DFT results

Formula  Symmetry  Case  Functional  Atomic volume [A^3/atom]
rhombohedral PbGeTe2  No. 160  no spin  r²SCAN+rVV10  30.6